DFT results

crystal	symmetry	system	method	remark	result
orthorhombic CuFe3Ge2Ni2	No. 69	-	PET-OMat-S (machine-learned potential)	-	ΔH_f -0.1 eV atom⁻¹
Pd6In3Mg2Ga	Cmmm	-	SevenNet-l3i5 (machine-learned potential)	doubtful: it relaxed to a cell whose proportions differ from the given one's by over 8%; without LO-TO splitting	highest phonon wavenumber at q = 0 (without LO–TO splitting) 253 1/cm
monoclinic C3N6Y2	No. 12	-	optB88-vdW	doubtful	orientationally averaged effective hole mass (harmonic average) 1.489 m_e
Mg2Pd3Ga	P-3m1	on the lattice of Mg2Pd3Sn	r2SCAN+D3(BJ)-ATM	-	N(E) within ~0.2 eV of E_F 0.389 states/eV per atom
cubic Al4Ni3Y	No. 229	-	WC	-	N(E) within ~0.4 eV of E_F 0.961 states/eV per atom
monoclinic CdO6Sr5	No. 12	-	MACE-MPA-0 (machine-learned potential)	without LO-TO splitting	highest phonon wavenumber at q = 0 (without LO–TO splitting) 411 1/cm
trigonal Cs6SSeTe2	No. 143	constrained to the Fr6Te2SeS lattice	PET-MAD-S 1.6 (machine-learned potential)	-	lowest zone-center optical phonon frequency (negative if imaginary) 41.35 1/cm
trigonal Au2Hg2MgY	No. 164	-	GGA-PBEsol	-	lowest zone-center optical phonon frequency (negative if imaginary) 39.71 1/cm
tetragonal Ag2InSm	No. 139	-	HISS	-	theoretical bandgap energy 0.0 eV
tetragonal Al2SSi	No. 122	-	AM05	-	m_e* 0.34 m_e
hexagonal HI2Pr	No. 194	-	HSE12s	-	maximum local spin moment 1.921 Bohr magnetons
monoclinic CsF5KRb3	No. 8	-	r²SCAN	-	static relative permittivity 7